r2SCAN on r2SCAN+rVV10 geometries run on bare (0001) β-Si3N4, surface N atom (bonded to 2 Si, and to Ga of the adsorbate; 0.3 Å below the adsorbate-free surface's top heavy atom; one of 3 alike) beside reacted GaEt3 (split into C2H5Ga (on N) and 2 × C2H5 (on Si)), at a coverage of 0.67/nm² (remark: the surface is metastable, as it has a lower form; other products may be lower) finished: net Bader charge of the nitrogen atom in the ground state = -2.08 e, Bader atomic charge q(N) in the core-hole final state, hole charge counted = -1.60 e, range of initial-state N 1s core-level shifts among like atoms (max − min) = 0.34 eV
r2SCAN on r2SCAN+rVV10 geometries run on clean m-ZrO2(-111), N atom (bonded to N and O) of intact adsorbed N2O, at a coverage of 0.75/nm² (remark: less sure, as electrons probably drifted into a level that the hole pulls down) finished: Bader atomic charge q(N) in the core-hole final state, hole charge counted = -0.37 e, core-hole-induced increase in the adsorbate's Bader electron count (overestimates CT) = 0.45
r2SCAN on r2SCAN+rVV10 geometries run on Ir(111)-(2×2)-O (θ = 1/4, fcc sites), N atom (in C4H12N2Si; bonded to 2 C and Si, and to Ir of the surface) of reacted SiH2(NMe2)2 (split into C4H12N2Si (on Ir and O), H (on O) and H (on Ir)), at a coverage of 0.98/nm² (remark: other products may be lower) finished: net Bader charge of the nitrogen atom in the ground state = -1.37 e, Bader atomic charge q(N) in the core-hole final state, hole charge counted = -1.27 e, core-hole-induced increase in the adsorbate's Bader electron count (overestimates CT) = 0.67
r2SCAN on r2SCAN+rVV10 geometries run on amorphous Si2N2O terminated with 1.7 NH2, 3.4 OH and 3.4 NH per nm², surface N atom (bonded to 2 Si, and to O of the adsorbate; 3.4 Å below the adsorbate-free surface's top heavy atom) beside reacted O2 (split into O (on N) and O (on Si)), at a coverage of 0.85/nm² (remark: one small patch, and a learned potential made the glass; the surface is metastable, as it has a lower form; other products may be lower; less sure, as electrons probably drifted into a level that the hole pulls down) finished: Bader atomic charge q(N) in the core-hole final state, hole charge counted = -0.95 e
r2SCAN on r2SCAN+rVV10 geometries run on Si(100)-(2×1) with the dangling bond of every dimer atom saturated by one F, N atom (in C2H6N; bonded to 2 C, and to Si of the surface) of reacted ZrCp(NMe2)3 (split into C9H17FN2Zr (with F from the slab, on F) and C2H6N (on Si)), at a coverage of 0.85/nm² (remark: other products may be lower) finished: net Bader charge of the nitrogen atom in the ground state = -1.57 e, Bader atomic charge q(N) in the core-hole final state, hole charge counted = -1.35 e, core-hole-induced increase in the adsorbate's Bader electron count (overestimates CT) = 0.23
r2SCAN on r2SCAN+rVV10 geometries run on non-crystalline InGaZnO4 carrying 6.9 OH per nm² of surface, N atom (in C4H13N2OZr; bonded to 2 C and Zr) of the adsorbed product of the step O-Zr(NMe2)3* + H2O → O-Zr(NMe2)2(OH)* + HNMe2 (earlier: Zr(NMe2)4 binds at O-H and loses NMe2 as HNMe2), at a coverage of 0.86/nm² (remark: one small patch, and a learned potential made the glass; the surface is metastable, as it has a lower form; the product may have lower forms) finished: net Bader charge of the nitrogen atom in the ground state = -1.31 e, Bader atomic charge q(N) in the core-hole final state, hole charge counted = -1.22 e, core-hole-induced increase in the adsorbate's Bader electron count (overestimates CT) = 0.20
r2SCAN run on 2H-WS2 (P63/mmc), N on S's site next to Nb on W's site, 2H polytype, at the measured lattice, charge 0, atom: N with 2 W at 2.00 Å and 1 Nb at 2.03 Å, part of the defect finished: net Bader charge on N in the ground state = -1.21 e
r2SCAN on r2SCAN+rVV10 geometries run on ZnO(10-10) (wurtzite), hydroxylated, with 3.0 terminal OH/nm², 3.0 bridging OH/nm² and 3.0 H2O/nm², N atom (in C8H24N4Ta; bonded to 2 C and Ta; one of 4 alike) of the adsorbed product of the step O-H* + Ta(NMe2)5 → O-Ta(NMe2)4* + HNMe2, at a coverage of 0.75/nm² (remark: the product may have lower forms) finished: net Bader charge of the nitrogen atom in the ground state = -1.26 e, Bader atomic charge q(N) in the core-hole final state, hole charge counted = -1.20 e, core-hole-induced increase in the adsorbate's Bader electron count (overestimates CT) = 0.15, range of initial-state N 1s core-level shifts among like atoms (max − min) = 0.32 eV